Relaxed structures from a DFT study of these cases:
- a Si vacancy with added 2 H near the interface of HfO2 on Si(001)
- a Si vacancy near the interface of HfO2 on Si(001)

They can include metastable forms and reference structures, such as a clean host or a free molecule. Learned potentials proposed many of the starting structures, and made any amorphous part.

A periodic cell (H6Hf39O90Si103, charge +4), relaxed in HSE06:
238
Lattice="10.8885 0 0 0 10.8885 0 -0.3885 -0.5417 31.6355" pbc="T T T"
O 1.274 4.17 0.246
O 1.362 9.367 0.169
Si 7.663 8.353 0.408
Si 0.195 10.489 0.468
Si 5.376 10.681 0.465
Si 2.445 3.056 0.577
Si 7.473 3.178 0.743
Si 0.048 5.175 0.698
Si 2.41 8.224 0.706
Si 5.85 4.962 0.77
Si 1.279 1.311 1.722
Si 9.357 9.458 1.711
Si 6.582 1.322 1.839
Si 9.358 3.997 1.926
Si 6.735 6.777 1.923
Si 3.956 9.477 1.909
Si 4.014 4.084 1.963
Si 1.19 6.741 1.998
Si 8.059 -0.029 3.115
Si 2.605 0.011 3.201
Si 10.772 2.594 3.169
Si 5.33 8.114 3.246
Si 10.67 8.14 3.217
Si 5.281 2.64 3.295
Si 2.64 5.439 3.293
Si 8.115 5.453 3.29
Si 9.409 1.285 4.549
Si 1.248 4.005 4.536
Si 1.209 9.508 4.526
Si 6.72 9.507 4.528
Si 3.946 1.3 4.635
Si 6.702 4.052 4.576
Si 3.97 6.794 4.638
Si 9.437 6.779 4.658
Si 5.358 -0.055 5.923
Si 10.764 -0.048 5.924
Si 2.603 2.689 5.938
Si 8.081 2.679 5.912
Si -0.068 5.385 5.927
Si 5.343 5.411 5.947
Si 2.578 8.162 5.925
Si 8.045 8.154 5.929
Si 1.262 1.312 7.265
Si 6.71 1.323 7.276
Si 3.979 4.047 7.293
Si 9.464 4.027 7.276
Si 1.264 6.756 7.295
Si 6.697 6.799 7.285
Si 3.977 9.492 7.273
Si 9.412 9.482 7.291
Si 2.635 -0.027 8.621
Si 8.06 -0.042 8.64
Si -0.03 2.683 8.635
Si 5.345 2.679 8.637
Si 8.085 5.417 8.576
Si 5.32 8.142 8.648
Si 10.78 8.124 8.633
Si 2.634 5.407 8.659
Si 9.5 1.297 9.927
Si 6.738 4.07 9.932
Si 3.97 1.33 10.011
Si 1.342 4.009 10.05
Si 9.423 6.744 9.969
Si 3.98 6.772 10.014
Si 1.291 9.481 9.961
Si 6.649 9.532 10.014
Si 8.181 2.72 11.189
Si -0.03 -0.033 11.315
Si -0.059 5.397 11.303
Si 5.357 5.382 11.32
Si 8.002 8.097 11.274
Si 5.31 0.037 11.421
Si 2.629 8.155 11.361
Si 2.72 2.662 11.495
Si 9.433 9.437 12.508
Si 6.787 1.512 12.577
Si 9.474 4.041 12.634
Si 1.299 6.724 12.669
Si 6.663 6.741 12.682
Si 1.266 1.306 12.804
Si 3.916 9.536 12.785
Si 4.188 4.022 12.863
Si 8.121 0.022 13.731
Si 7.871 5.151 13.927
Si 10.596 7.954 13.877
Si 5.284 8.113 14.048
Si -0.113 2.713 14.101
Si 6.2 3.261 14.12
Si 2.667 5.342 14.058
Si 2.477 -0.123 14.248
Si 6.737 9.625 15.055
Si 9.213 1.385 15.281
Si 9.292 6.577 15.313
Si 0.948 9.323 15.291
Si 1.279 4.067 15.479
Si 3.794 6.861 15.463
Si 7.212 2.406 16.13
Si 3.359 0.732 16.319
Si 8.062 8.275 16.366
Si 10.287 10.591 16.524
Si 5.555 -0.04 16.634
Si 1.806 7.597 16.61
Si 0.206 5.799 16.651
Si 2.809 2.965 16.934
H 7.457 3.545 17.076
O 6.517 1.253 17.17
Si 4.683 5.503 17.179
O 9.144 9.441 17.169
O 4.09 4.013 17.278
O 6.996 7.612 17.358
O 2.686 0.036 17.698
O 5.22 9.796 17.879
H 2.025 8.03 18.012
O -0.197 0.253 18.055
O -0.148 5.367 18.184
O 2.337 2.664 18.505
O 5.465 5.898 18.497
H 7.534 1.248 18.76
H 6.078 2.883 18.794
Hf 5.903 8.018 18.993
Hf 9.195 10.108 19.209
Hf 3.645 10.053 19.291
O 7.666 8.944 19.439
Hf 1.045 1.37 19.451
O 3.744 7.904 19.508
O 7.856 0.869 19.601
O 5.827 3.303 19.621
O 10.577 2.776 19.818
O 4.398 1.055 19.928
Hf 10.043 4.822 19.926
O 8.509 6.14 19.948
O 1.898 10.415 20.248
Hf 3.808 3.185 20.316
O 10.014 8.687 20.318
O 5.321 9.584 20.435
O 8.4 3.704 20.547
Hf 6.789 5.039 20.521
O 2.405 4.628 20.553
O 10.275 0.345 20.684
O 6.408 7.129 20.77
Hf 6.108 0.491 20.945
O 2.071 2.066 21.114
O 4.757 5.033 21.098
Hf 3.211 6.646 21.102
Hf 8.241 7.855 21.229
Hf 9.151 2.009 21.385
O 0.207 5.339 21.538
Hf 0.564 9.543 21.537
O 1.437 7.723 21.641
O 7.449 9.912 21.85
O 7.194 1.781 22.133
O 4.146 2.799 22.284
Hf 1.5 3.927 22.321
O 4.18 7.753 22.34
O 4.87 0.095 22.531
O 6.879 4.985 22.506
O 9.064 6.443 22.515
O 10.527 2.846 22.56
Hf 3.033 0.999 22.877
Hf 5.537 8.998 22.919
O 1.184 -0.019 22.969
O 2.962 5.44 22.955
O 10.105 8.831 22.966
Hf 0.077 6.802 23.099
Hf 4.974 4.564 23.284
O 7.352 8.02 23.3
O 9.16 0.785 23.422
O 1.962 2.42 23.732
Hf 8.472 9.786 23.817
Hf 0.136 1.514 24.136
O 0.787 5.077 24.078
Hf 7.793 6.011 24.121
Hf 6.897 1.613 24.231
O 6.581 -0.396 24.391
O 6.094 3.349 24.353
O 1.593 7.764 24.405
O 5.683 6.098 24.509
O 3.184 -0.131 24.6
O 4.887 8.676 24.819
O 9.894 6.687 24.916
Hf 2.588 6 25.007
O 3.706 4.277 25.134
O 8.526 4.454 25.289
Hf 1.651 9.523 25.476
O 5.158 1.458 25.626
O 0.197 2.863 25.573
O 0.634 0.358 25.716
O 8.062 1.576 25.836
O 8.776 9.634 25.751
Hf 10.491 4.83 25.859
O 7.605 7.079 25.888
Hf 4.74 10.395 25.975
Hf 5.64 7.325 26.197
Hf 4.358 3.051 26.549
O 3.628 6.873 26.506
O 1.4 5.684 26.588
Hf 9.362 7.787 26.668
O 0.303 8.715 26.803
O 5.948 4.228 26.947
O 3.066 9.514 26.873
Hf 7.802 3.34 26.993
O 6.173 9.254 27.054
Hf 8.007 -0.111 27.421
Hf 0.476 1.842 27.428
O 2.486 2.731 27.407
O 9.799 3.442 27.413
O 9.869 6.025 27.571
O 9.823 0.525 27.92
O 4.472 0.373 27.995
O 7.083 1.713 28.069
Hf 2.368 6.705 28.207
O 6.107 6.777 28.156
O 8.879 8.952 28.273
O 1.427 0.234 28.528
O 3.685 5.281 28.686
O 4.742 2.974 28.795
O 7.824 4.35 28.81
Hf -0.076 9.757 28.798
Hf 3.131 9.966 28.943
Hf 5.846 4.933 28.963
O 1.632 8.508 29.041
O 0.528 2.985 29.13
Hf 10.118 4.665 29.111
O 6.903 -0.427 29.226
O 1.214 5.395 29.22
O 4.316 8.397 29.215
Hf 2.491 3.636 29.252
Hf 6.32 8.498 29.29
Hf 5.632 1.198 29.37
O 7.473 7.336 30.498
O 4.418 -0.094 30.648
O 10.238 10.298 30.587
O 2.811 2.383 30.762
O 5.338 4.867 30.844
H 7.238 2.306 30.875
O 9.817 5.141 30.977
H 2.665 7.02 31.168
O 6.086 8.985 31.552

A periodic cell (H6Hf39O90Si103, charge +3, net moment 1 μB), relaxed in HSE06:
238
Lattice="10.8885 0 0 0 10.8885 0 -0.3885 -0.5417 31.6355" pbc="T T T"
O 1.383 9.374 0.175
O 1.281 4.177 0.254
Si 7.676 8.368 0.409
Si 0.21 10.49 0.463
Si 5.392 10.695 0.461
Si 2.454 3.065 0.582
Si 0.053 5.183 0.697
Si 2.429 8.231 0.715
Si 7.49 3.186 0.75
Si 5.868 4.97 0.765
Si 1.289 1.317 1.726
Si 9.372 9.467 1.718
Si 6.595 1.331 1.848
Si 9.37 4.007 1.939
Si 6.748 6.788 1.924
Si 3.975 9.49 1.914
Si 4.029 4.093 1.964
Si 1.2 6.748 2.002
Si 8.074 -0.019 3.125
Si 2.619 0.02 3.208
Si 10.787 2.603 3.18
Si 10.685 8.149 3.227
Si 5.295 2.652 3.304
Si 2.654 5.447 3.299
Si 8.126 5.465 3.3
Si 5.345 8.124 3.255
Si 1.265 4.014 4.55
Si 1.225 9.518 4.539
Si 6.736 9.515 4.541
Si 3.96 1.31 4.646
Si 9.424 1.294 4.563
Si 6.716 4.062 4.59
Si 3.985 6.803 4.65
Si 9.451 6.79 4.67
Si 5.373 -0.045 5.937
Si 10.78 -0.038 5.941
Si 8.096 2.689 5.929
Si -0.052 5.396 5.942
Si 2.594 8.171 5.942
Si 8.062 8.164 5.946
Si 2.62 2.699 5.956
Si 5.359 5.422 5.965
Si 1.279 1.322 7.285
Si 6.725 1.332 7.296
Si 9.481 4.037 7.295
Si 3.997 4.056 7.316
Si 1.28 6.766 7.316
Si 6.716 6.808 7.306
Si 3.994 9.502 7.293
Si 9.429 9.492 7.311
Si 2.654 -0.014 8.646
Si 8.105 5.427 8.601
Si 8.075 -0.033 8.662
Si -0.011 2.695 8.657
Si 5.364 2.688 8.663
Si 2.652 5.418 8.682
Si -0.093 8.133 8.658
Si 5.338 8.152 8.671
Si 9.515 1.309 9.949
Si 3.989 1.341 10.044
Si 6.758 4.081 9.959
Si 3.998 6.783 10.042
Si 9.443 6.752 10.001
Si 1.309 9.493 9.986
Si 6.666 9.54 10.042
Si 1.362 4.021 10.077
Si 8.202 2.732 11.219
Si -0.013 -0.02 11.338
Si -0.029 5.41 11.341
Si 8.012 8.099 11.306
Si 5.377 5.393 11.351
Si 2.647 8.169 11.389
Si 5.327 0.04 11.454
Si 2.744 2.682 11.528
Si 9.454 9.44 12.526
Si 6.804 1.523 12.604
Si 9.498 4.052 12.668
Si 1.342 6.729 12.711
Si 6.666 6.755 12.727
Si 1.286 1.32 12.829
Si 3.937 9.535 12.826
Si 4.208 4.045 12.909
Si 8.135 0.023 13.744
Si 10.624 7.964 13.895
Si 7.887 5.158 13.956
Si -0.076 2.732 14.139
Si 2.733 5.397 14.131
Si 5.252 8.08 14.115
Si 6.223 3.272 14.16
Si 2.493 -0.107 14.276
Si 6.731 9.623 15.048
Si 9.232 1.389 15.286
Si 9.315 6.584 15.327
Si 0.968 9.33 15.317
Si 1.331 4.097 15.513
Si 3.875 6.813 15.649
Si 7.24 2.395 16.155
Si 3.374 0.769 16.347
Si 8.062 8.28 16.353
Si 10.291 10.589 16.523
Si 5.561 -0.049 16.645
Si 1.842 7.622 16.637
Si 0.237 5.828 16.668
Si 2.867 3.022 16.996
H 7.512 3.505 17.125
Si 5.12 5.31 17.119
O 6.538 1.234 17.184
O 9.14 9.444 17.166
O 6.99 7.622 17.339
O 4.103 4.024 17.507
O 2.681 0.053 17.709
O 5.221 9.786 17.893
H 1.962 8.094 18.044
O -0.206 0.246 18.061
O -0.145 5.381 18.193
O 2.307 2.65 18.528
O 5.639 5.834 18.604
H 7.526 1.238 18.754
H 6.054 2.861 18.824
Hf 5.899 7.97 18.982
Hf 9.177 10.097 19.203
Hf 3.635 10.026 19.281
Hf 1.031 1.347 19.445
O 7.65 8.93 19.437
O 3.756 7.878 19.499
O 7.849 0.861 19.598
O 5.858 3.189 19.707
O 10.564 2.768 19.813
O 4.351 1.034 19.925
Hf 10.035 4.821 19.92
O 8.504 6.151 19.948
Hf 3.777 3.192 20.25
O 10.007 8.68 20.308
O 1.891 10.398 20.252
O 8.389 3.71 20.529
O 2.377 4.626 20.545
Hf 6.761 5.05 20.461
O 5.299 9.587 20.467
O 10.261 0.336 20.684
O 6.396 7.153 20.81
Hf 6.081 0.522 20.92
O 2.052 2.06 21.11
O 4.732 5.031 21.071
Hf 3.205 6.632 21.078
Hf 8.238 7.845 21.226
Hf 9.142 2.014 21.362
O 0.192 5.323 21.543
Hf 0.551 9.53 21.529
O 1.419 7.708 21.632
O 7.435 9.911 21.849
O 7.195 1.777 22.123
O 4.123 2.804 22.247
Hf 1.498 3.912 22.309
O 4.149 7.752 22.329
O 4.885 0.122 22.541
O 6.852 4.995 22.478
O 9.056 6.429 22.517
O 10.52 2.834 22.555
Hf 3.028 1 22.838
Hf 5.538 8.99 22.846
O 2.958 5.428 22.945
O 1.173 -0.031 22.964
O 10.091 8.817 22.959
Hf 0.07 6.789 23.09
Hf 4.967 4.547 23.245
O 7.343 8.012 23.3
O 9.149 0.776 23.425
O 1.961 2.404 23.725
Hf 8.457 9.776 23.805
Hf 0.131 1.499 24.119
O 0.787 5.067 24.073
Hf 7.767 5.995 24.097
Hf 6.891 1.604 24.206
O 6.091 3.342 24.329
O 6.576 -0.403 24.398
O 1.589 7.755 24.4
O 5.662 6.082 24.5
O 3.175 -0.143 24.579
O 4.892 8.667 24.783
O 9.894 6.676 24.914
Hf 2.589 5.987 24.986
O 3.693 4.259 25.124
O 8.519 4.444 25.274
Hf 1.654 9.518 25.458
O 5.149 1.454 25.605
O 0.189 2.85 25.562
O 0.631 0.348 25.712
O 8.775 9.622 25.742
O 8.049 1.569 25.826
Hf 10.483 4.819 25.843
O 7.596 7.061 25.878
Hf 4.748 10.384 25.927
Hf 5.63 7.324 26.168
Hf 4.344 3.037 26.532
O 3.622 6.86 26.498
O 1.396 5.668 26.573
Hf 9.354 7.776 26.649
O 0.301 8.703 26.798
O 5.934 4.214 26.935
O 3.075 9.501 26.854
Hf 7.791 3.335 26.97
O 6.174 9.252 27.037
Hf 7.999 -0.115 27.399
Hf 0.466 1.831 27.413
O 2.474 2.721 27.4
O 9.788 3.429 27.402
O 9.865 6.015 27.562
O 9.818 0.511 27.911
O 4.47 0.374 27.973
O 7.081 1.713 28.058
O 6.098 6.773 28.144
Hf 2.339 6.683 28.179
O 8.868 8.939 28.263
O 1.425 0.221 28.516
O 3.667 5.281 28.691
O 4.729 2.973 28.789
O 7.814 4.35 28.795
Hf -0.077 9.744 28.778
Hf 5.833 4.929 28.945
Hf 3.14 9.954 28.914
O 1.643 8.492 29.026
O 0.514 2.972 29.124
Hf 10.098 4.651 29.099
O 6.905 -0.426 29.211
Hf 2.476 3.627 29.243
O 1.195 5.38 29.208
O 4.351 8.426 29.236
Hf 5.623 1.194 29.348
Hf 6.348 8.494 29.27
O 7.493 7.346 30.502
O 10.251 10.279 30.579
O 4.431 -0.072 30.652
O 2.807 2.389 30.762
O 5.358 4.868 30.837
H 7.264 2.309 30.887
O 9.818 5.13 30.973
H 2.682 7.024 31.179
O 6.108 9.002 31.556

A periodic cell (H6Hf39O90Si103, charge +2), relaxed in HSE06:
238
Lattice="10.8885 0 0 0 10.8885 0 -0.3885 -0.5417 31.6355" pbc="T T T"
O 1.285 4.177 0.245
O 1.405 9.384 0.177
Si 7.686 8.377 0.404
Si 0.217 10.487 0.45
Si 5.404 10.702 0.46
Si 2.455 3.062 0.572
Si 0.048 5.176 0.675
Si 2.443 8.233 0.716
Si 7.508 3.18 0.754
Si 5.885 4.964 0.754
Si 1.294 1.316 1.722
Si 9.385 9.467 1.719
Si 6.609 1.33 1.855
Si 9.382 4.008 1.945
Si 6.759 6.788 1.915
Si 3.991 9.491 1.915
Si 4.041 4.089 1.951
Si 1.203 6.744 1.985
Si 8.089 -0.019 3.132
Si 2.63 0.02 3.207
Si 10.8 2.603 3.186
Si 10.699 8.147 3.226
Si 5.306 2.654 3.304
Si 2.663 5.446 3.288
Si 8.136 5.468 3.302
Si 5.36 8.123 3.256
Si 1.24 9.515 4.543
Si 6.752 9.512 4.548
Si 3.974 1.31 4.649
Si 9.44 1.293 4.571
Si 1.282 4.014 4.553
Si 6.729 4.062 4.594
Si 3.996 6.8 4.648
Si 9.466 6.789 4.674
Si 5.389 -0.045 5.944
Si 10.798 -0.04 5.95
Si 8.112 2.689 5.936
Si -0.035 5.396 5.948
Si 2.611 8.17 5.949
Si 2.638 2.7 5.964
Si 5.372 5.422 5.971
Si 8.08 8.163 5.955
Si 1.299 1.321 7.295
Si 6.742 1.331 7.307
Si 9.501 4.034 7.304
Si 4.015 4.056 7.328
Si 1.298 6.765 7.327
Si 6.735 6.805 7.315
Si 4.013 9.501 7.304
Si 9.447 9.49 7.323
Si 8.126 5.424 8.614
Si 2.675 -0.012 8.661
Si 8.095 -0.035 8.676
Si 0.011 2.694 8.67
Si 5.385 2.689 8.679
Si 2.672 5.419 8.697
Si -0.074 8.132 8.674
Si 5.359 8.149 8.682
Si 9.537 1.31 9.962
Si 6.78 4.081 9.98
Si 9.465 6.746 10.019
Si 1.33 9.493 10.001
Si 4.013 1.342 10.065
Si 1.386 4.019 10.096
Si 4.022 6.781 10.06
Si 6.686 9.536 10.058
Si 8.225 2.727 11.237
Si 8.027 8.088 11.322
Si 0.01 -0.018 11.356
Si -0.001 5.41 11.365
Si 5.401 5.393 11.377
Si 2.673 8.172 11.405
Si 5.351 0.038 11.474
Si 2.777 2.691 11.556
Si 9.478 9.427 12.532
Si 6.824 1.524 12.627
Si 9.52 4.05 12.688
Si 1.388 6.721 12.733
Si 1.319 1.321 12.848
Si 6.677 6.761 12.761
Si 3.966 9.529 12.852
Si 4.242 4.057 12.955
Si 8.151 0.004 13.746
Si 10.665 7.964 13.896
Si 7.905 5.156 13.977
Si -0.041 2.731 14.156
Si 6.257 3.271 14.21
Si 2.792 5.437 14.186
Si 5.237 8.058 14.167
Si 2.523 -0.103 14.303
Si 6.733 9.619 15.06
Si 9.258 1.368 15.271
Si 9.354 6.579 15.313
Si 0.989 9.331 15.336
Si 1.373 4.112 15.523
Si 3.929 6.788 15.788
Si 7.307 2.393 16.172
Si 8.096 8.273 16.323
Si 3.409 0.779 16.385
Si 10.301 10.58 16.515
Si 5.6 -0.047 16.695
Si 0.264 5.84 16.669
Si 1.86 7.633 16.653
Si 2.882 3.044 17.042
Si 5.311 5.109 17.092
O 6.585 1.239 17.204
H 7.697 3.445 17.155
O 9.146 9.434 17.162
O 7.041 7.594 17.312
O 2.708 0.05 17.733
O 4.051 4.018 17.753
O 5.279 9.819 17.987
O -0.221 0.237 18.058
H 1.919 8.107 18.068
O -0.144 5.386 18.187
O 2.226 2.632 18.521
O 5.75 5.777 18.621
H 7.533 1.27 18.756
H 6.053 2.884 18.865
Hf 5.906 7.879 18.906
Hf 9.137 10.102 19.189
Hf 3.648 10.03 19.325
Hf 1 1.324 19.444
O 7.576 8.969 19.439
O 3.811 7.907 19.5
O 7.851 0.891 19.603
O 10.547 2.767 19.809
O 5.886 3.115 19.787
Hf 10.039 4.829 19.913
O 8.511 6.168 19.947
O 4.303 1.071 19.965
Hf 3.734 3.253 20.137
O 9.964 8.691 20.299
O 1.882 10.389 20.253
Hf 6.763 5.053 20.443
O 8.4 3.732 20.536
O 2.353 4.671 20.52
O 10.252 0.333 20.663
O 5.161 9.704 20.728
O 6.381 7.158 20.77
Hf 6.083 0.63 20.913
O 4.72 5.073 21.031
O 2.024 2.077 21.09
Hf 3.231 6.668 21.086
Hf 8.203 7.856 21.208
Hf 9.169 2.03 21.364
O 0.187 5.316 21.546
Hf 0.525 9.535 21.521
O 1.412 7.721 21.614
O 7.421 9.978 21.858
O 7.231 1.849 22.127
O 4.022 2.914 22.199
Hf 1.537 3.917 22.293
O 4.184 7.757 22.356
O 6.821 5 22.482
O 9.033 6.444 22.499
O 10.555 2.844 22.551
O 5.058 0.446 22.701
Hf 3.043 1.045 22.773
Hf 5.535 9.078 22.845
O 1.178 -0.019 22.928
O 2.943 5.473 22.931
O 10.083 8.809 22.959
Hf 0.055 6.781 23.063
Hf 4.93 4.583 23.211
O 7.301 8.029 23.249
O 9.223 0.732 23.356
O 1.993 2.383 23.725
Hf 8.458 9.8 23.787
Hf 0.146 1.484 24.08
Hf 6.663 1.557 24.106
O 0.781 5.063 24.061
Hf 7.745 6.016 24.073
O 5.963 3.326 24.337
O 1.556 7.753 24.377
O 3.186 -0.242 24.476
O 5.649 6.064 24.513
O 6.563 10.404 24.454
O 4.862 8.628 24.8
O 9.874 6.66 24.891
Hf 2.557 6.004 24.978
O 3.629 4.278 25.107
O 8.483 4.443 25.231
Hf 1.645 9.514 25.416
O 0.173 2.838 25.534
O 5.007 1.419 25.574
O 0.641 0.344 25.693
O 7.899 1.543 25.722
O 8.796 9.619 25.724
Hf 10.452 4.802 25.809
O 7.578 7.082 25.852
Hf 4.713 10.34 25.923
Hf 5.606 7.299 26.161
Hf 4.294 3.043 26.485
O 3.585 6.854 26.511
O 1.352 5.665 26.556
Hf 9.345 7.767 26.622
O 0.292 8.688 26.788
O 3.037 9.505 26.843
Hf 7.743 3.298 26.878
O 5.897 4.203 26.903
O 6.164 9.236 27.043
Hf 7.956 -0.134 27.347
Hf 0.432 1.816 27.379
O 2.437 2.717 27.38
O 9.732 3.392 27.354
O 9.825 5.989 27.534
O 9.783 0.494 27.862
O 4.45 0.344 27.973
O 7.054 1.693 28.01
O 6.077 6.754 28.145
Hf 2.28 6.657 28.166
O 8.841 8.92 28.24
O 1.396 0.214 28.503
O 3.621 5.269 28.699
Hf -0.103 9.737 28.743
O 4.703 2.959 28.761
O 7.783 4.318 28.751
Hf 5.807 4.899 28.915
Hf 3.117 9.941 28.91
O 1.625 8.478 29.017
O 0.461 2.952 29.095
Hf 10.021 4.614 29.061
O 6.902 -0.427 29.195
Hf 2.427 3.614 29.223
O 1.139 5.353 29.186
Hf 5.607 1.183 29.317
O 4.363 8.455 29.254
Hf 6.357 8.489 29.251
O 7.511 7.36 30.499
O 10.251 10.254 30.563
O 4.437 -0.052 30.666
O 2.783 2.379 30.742
O 5.38 4.846 30.823
H 7.292 2.303 30.896
O 9.795 5.091 30.95
H 2.695 7.027 31.178
O 6.121 9.011 31.559

A periodic cell (H6Hf39O90Si103, charge +1, net moment 1 μB), relaxed in HSE06:
238
Lattice="10.8885 0 0 0 10.8885 0 -0.3885 -0.5417 31.6355" pbc="T T T"
O 1.337 9.354 0.189
O 1.186 4.134 0.313
Si 7.641 8.392 0.398
Si 0.167 10.481 0.407
Si 5.374 10.722 0.444
Si 2.408 3.071 0.553
Si 5.838 4.97 0.737
Si 10.871 5.186 0.66
Si 2.398 8.223 0.705
Si 7.453 3.183 0.766
Si 1.237 1.313 1.686
Si 9.333 9.481 1.7
Si 6.542 1.34 1.862
Si 9.307 4.032 1.94
Si 3.98 4.103 1.933
Si 6.698 6.798 1.901
Si 3.935 9.508 1.886
Si 1.143 6.745 1.973
Si 8.02 -0.019 3.112
Si 10.729 2.602 3.146
Si 2.552 0.016 3.177
Si 5.283 8.125 3.228
Si 10.629 8.15 3.198
Si 5.218 2.658 3.285
Si 2.591 5.441 3.269
Si 8.051 5.476 3.298
Si 9.355 1.304 4.537
Si 1.195 4.014 4.522
Si 1.156 9.519 4.512
Si 6.668 9.517 4.52
Si 3.873 1.316 4.624
Si 6.628 4.064 4.566
Si 3.912 6.804 4.616
Si 9.385 6.807 4.652
Si 5.29 -0.043 5.904
Si 10.694 -0.043 5.911
Si 2.523 2.694 5.942
Si 8.003 2.688 5.893
Si 5.267 5.413 5.938
Si 10.763 5.398 5.914
Si 2.514 8.163 5.907
Si 7.988 8.173 5.934
Si 9.37 4.053 7.244
Si 3.903 9.499 7.248
Si 1.157 1.323 7.265
Si 6.638 1.328 7.268
Si 3.899 4.053 7.294
Si 1.201 6.771 7.295
Si 6.635 6.794 7.263
Si 9.349 9.503 7.306
Si 2.531 -0.039 8.589
Si 5.271 2.682 8.63
Si 10.709 2.696 8.618
Si 8.023 5.437 8.58
Si 5.25 8.132 8.606
Si 10.706 8.125 8.649
Si 7.98 -0.024 8.658
Si 2.556 5.411 8.669
Si 6.662 4.088 9.918
Si 3.87 1.311 9.954
Si 9.363 1.344 9.987
Si 1.166 4.045 10.007
Si 3.922 6.787 10.003
Si 9.35 6.756 10.007
Si 1.199 9.497 9.975
Si 6.597 9.478 9.985
Si 5.163 -0.074 11.329
Si 10.741 -0.008 11.327
Si 8.035 2.798 11.301
Si 5.353 5.427 11.325
Si 2.554 8.141 11.347
Si 7.934 8.093 11.341
Si 2.515 2.622 11.357
Si 10.714 5.399 11.387
Si 6.649 1.331 12.414
Si 3.843 4.137 12.516
Si 9.338 9.491 12.571
Si 1.246 6.744 12.696
Si 1.171 1.306 12.795
Si 9.362 4.069 12.795
Si 6.63 6.742 12.8
Si 3.854 9.468 12.785
Si 7.945 0.058 13.817
Si 10.679 8.131 13.943
Si 2.672 5.377 14.107
Si 5.206 8.079 14.12
Si 2.49 -0.078 14.188
Si -0.141 2.722 14.156
Si 8.017 5.407 14.2
H 4.791 1.796 14.55
H 5.629 3.623 14.648
Si 6.656 9.582 15.146
Si 9.212 1.331 15.289
Si 9.472 6.782 15.408
Si 1.074 9.398 15.416
Si 1.304 4.078 15.496
Si 3.89 1.195 15.588
Si 6.623 4.147 15.641
Si 3.919 6.728 15.618
Si 8.095 8.345 16.436
Si 1.972 7.609 16.629
Si 10.296 10.601 16.552
Si 7.618 2.297 16.735
Si 0.332 5.855 16.702
Si 5.515 -0.054 16.758
Si 2.92 2.962 16.858
Si 5.142 5.249 17.122
O 9.151 9.495 17.186
O 6.572 1.122 17.259
O 6.96 7.659 17.324
O 4.044 4.024 17.479
H 8.307 2.848 17.926
O 10.584 0.416 18.004
H 2.204 8.027 18.028
O 5.009 9.868 17.983
O 2.34 2.301 18.224
O -0.031 5.397 18.199
O 5.681 5.792 18.559
Hf 5.974 7.998 19.063
Hf 9.231 10.231 19.312
O 7.73 8.968 19.411
Hf 1.01 1.404 19.455
O 1.68 10.304 19.534
O 3.903 7.899 19.591
Hf 3.679 10.003 19.732
O 10.579 2.836 19.775
O 8.084 0.892 19.883
O 4.352 1.061 19.948
O 8.581 6.139 19.856
Hf 10.116 4.853 19.968
O 5.988 3.023 20.056
Hf 3.97 3.168 20.276
O 10.12 8.75 20.305
O 2.506 4.562 20.499
Hf 6.844 4.952 20.495
O 5.499 9.717 20.63
O 8.522 3.773 20.673
O 10.496 0.382 20.766
Hf 6.258 0.872 20.8
O 6.53 7.122 20.764
O 2.106 1.985 21.055
O 4.83 5.057 21.097
Hf 3.341 6.618 21.156
Hf 8.394 7.853 21.183
Hf 9.217 2.002 21.388
O 0.352 5.281 21.538
Hf 0.855 9.581 21.481
O 1.524 7.65 21.586
O 2.943 10.075 21.639
O 7.63 9.897 21.89
O 7.32 1.922 22.203
O 4.062 2.873 22.278
Hf 1.659 3.818 22.293
O 4.422 7.674 22.34
O 9.146 6.356 22.424
O 6.916 4.929 22.528
O -0.215 2.824 22.555
O 5.242 0.454 22.658
Hf 3.194 0.858 22.766
O 10.191 8.742 22.846
Hf 5.71 9.106 22.773
O 3.038 5.442 22.945
Hf 0.164 6.772 23.006
O 1.088 -0.235 23.263
Hf 5.022 4.541 23.257
O 7.434 7.971 23.254
O 9.251 0.765 23.392
O 2.039 2.265 23.676
Hf 8.628 9.764 23.726
Hf 7.854 6.017 24.038
Hf 0.216 1.485 24.096
Hf 6.774 1.492 24.115
O 0.869 5.051 24.064
O 5.973 3.248 24.441
O 1.635 7.737 24.354
O 6.694 10.359 24.434
O 3.309 -0.255 24.506
O 5.752 6.002 24.528
O 9.94 6.657 24.846
O 4.988 8.594 24.768
Hf 2.617 6.005 24.959
O 3.678 4.263 25.097
O 8.56 4.425 25.232
Hf 1.665 9.583 25.279
O 0.261 2.864 25.549
O 5.132 1.329 25.607
O 8.881 9.616 25.711
O 0.739 0.408 25.796
O 7.999 1.517 25.769
Hf 10.527 4.806 25.779
O 7.666 7.051 25.856
Hf 4.792 10.271 25.911
Hf 5.691 7.258 26.117
Hf 4.404 3.007 26.402
O 3.669 6.839 26.495
O 1.422 5.667 26.555
Hf 9.427 7.775 26.58
O 0.36 8.719 26.744
O 3.065 9.493 26.794
Hf 7.819 3.29 26.867
O 5.958 4.184 26.918
O 6.239 9.192 27.06
Hf 8.036 -0.133 27.32
O 2.534 2.699 27.347
Hf 0.504 1.83 27.367
O 9.798 3.391 27.367
O 9.913 5.994 27.519
O 9.844 0.499 27.871
O 4.518 0.311 27.954
O 7.124 1.696 28.029
Hf 2.35 6.663 28.127
O 6.129 6.731 28.129
O 8.92 8.907 28.219
O 1.453 0.22 28.558
O 3.695 5.285 28.687
Hf -0.051 9.727 28.697
O 4.753 2.944 28.781
O 7.843 4.322 28.751
Hf 3.138 9.93 28.81
Hf 5.871 4.883 28.897
Hf 10.114 4.628 29.029
O 1.662 8.461 29.003
O 0.556 2.981 29.092
O 6.958 -0.447 29.193
Hf 2.53 3.618 29.163
O 1.225 5.363 29.193
Hf 6.377 8.482 29.183
Hf 5.66 1.159 29.281
O 4.401 8.459 29.267
O 7.49 7.372 30.513
O 10.23 10.242 30.529
O 4.46 -0.013 30.671
O 2.777 2.438 30.761
O 5.377 4.846 30.817
H 7.287 2.3 30.928
O 9.788 5.111 30.925
H 2.663 7.005 31.189
O 6.102 9.032 31.619
